First-principles data

When Pb2CoPoO6 (P-1) is calculated with r2SCAN+U, the Po–O nearest-neighbor distance is 2.05 Å, the Co–O nearest-neighbor distance is 2.07 Å and the Pb–O nearest-neighbor distance is 2.56 Å. We ran r2SCAN on Ta6Ni16Ge7 (Fm-3m) and found that its Ni–Ge nearest-neighbor distance is 2.30 Å and its Ta–Ni nearest-neighbor distance is 2.69 Å. When Mg3Ag4In2 (P-3m1) is calculated with r2SCAN, the dNN(Ag–Ag) is 2.81 Å, the Mg–Ag nearest-neighbor distance is 2.82 Å and the Ag–In nearest-neighbor distance is 2.87 Å. When Hf6FeSi2 (P-62m) is calculated with r2SCAN, the Hf–Fe nearest-neighbor distance is 2.57 Å and the Hf–Si nearest-neighbor distance is 2.81 Å. We ran r2SCAN+rVV10 on Rb2LiInBi2 (Ibam) and found that its In–Bi nearest-neighbor distance is 2.99 Å, its Li–Bi nearest-neighbor distance is 3.04 Å and its Rb–Bi nearest-neighbor distance is 3.72 Å. When CaYNi2As2 (P-3m1) is calculated with r2SCAN, the Ni–As nearest-neighbor distance is 2.32 Å, the Y–Ni nearest-neighbor distance is 3.00 Å and the Ca–As nearest-neighbor distance is 3.09 Å. When MgPtZn2 (I4/mmm) is calculated with r2SCAN, the Mg–Pt nearest-neighbor distance is 2.71 Å and the dNN(Zn–Zn) is 2.71 Å. When TiMo2CoP4 (P-3m1) is calculated with r2SCAN, the Co–P nearest-neighbor distance is 2.25 Å, the Mo–P nearest-neighbor distance is 2.45 Å and the Ti–P nearest-neighbor distance is 2.50 Å. We ran r2SCAN on Rb2HgPdF6 (Fm-3m) and found that its Pd–F nearest-neighbor distance is 2.15 Å, its Hg–F nearest-neighbor distance is 2.27 Å and its Rb–F nearest-neighbor distance is 3.13 Å. When MgCuAgIn (F-43m) is calculated with r2SCAN, the Ag–In nearest-neighbor distance is 2.82 Å, the Cu–In nearest-neighbor distance is 2.82 Å and the Mg–Cu nearest-neighbor distance is 2.82 Å. We ran r2SCAN+U on NpAm2O6 (P-3m1) and found that its Np–O nearest-neighbor distance is 2.32 Å and its Am–O nearest-neighbor distance is 2.33 Å. We ran r2SCAN on Gd3Pd6Sb5 (Pmmn) and found that its Pd–Sb nearest-neighbor distance is 2.59 Å, its Gd–Pd nearest-neighbor distance is 3.25 Å and its Gd–Sb nearest-neighbor distance is 3.26 Å. We ran r2SCAN on Ag3RuCl2F6 (C2/m) and found that its Ru–F nearest-neighbor distance is 1.88 Å and its Ag–Cl nearest-neighbor distance is 2.46 Å. When FrHBrCl (Pm) is calculated with r2SCAN+rVV10, the H–Cl nearest-neighbor distance is 1.42 Å, the H–Br nearest-neighbor distance is 1.90 Å and the Fr–Cl nearest-neighbor distance is 3.66 Å. We ran r2SCAN on Zn3Al2 (R-3m) and found that its dNN(Zn–Zn) is 2.71 Å and its dNN(Al–Al) is 2.78 Å. When CsAlP2SeS6 (C2) is calculated with r2SCAN+rVV10, the P–S nearest-neighbor distance is 2.02 Å, the P–Se nearest-neighbor distance is 2.29 Å, the Al–S nearest-neighbor distance is 2.42 Å and the Cs–Se nearest-neighbor distance is 3.58 Å.